Simulation summary

- In3GaTeSe3 in P3m1, Hg substituting for In (next to 1 In and 3 Te), 1 in 12: LDA (remark: doubtful) net magnetic moment of the simulation cell (spin only) 0.336 Bohr magnetons, maximum atom-resolved spin moment 0.046 Bohr magnetons